First-principles data

[r2SCAN on HSE06 geometries] 4H-SiC, Mg–Mg complex (MgSi–MgSi), 4H polytype, charge -1, spin 3/2, on the hexagonal site of Si and the quasi-cubic site of Si, about C1 symmetry, nucleus: C with 3 Si at 1.85 to 1.86 Å and 1 Mg at 2.15 Å, 3.49 Å from the atom with the most spin: net spin within the atom's Voronoi cell = 0.442 electrons
[PBEsol on HSE06 geometries] m-HfO₂, Lu–W complex (LuHf–WHf), charge -1, spin 1, about C1 symmetry, nucleus: Hf with 7 O at 2.00 to 2.28 Å, 3.39 Å from the atom with the most spin: net spin within the atom's Voronoi cell = 0.019 electrons